HfZrPtTe$_{4}$S$_{2}$ (Cm) was studied in OFR2 (remark: doubtful: it includes the strain energy of another functional's geometry), where its energy of mixing from HfZrPtS6 and HfZrPtTe6 in the Cm structure equals 103.7 meV/atom.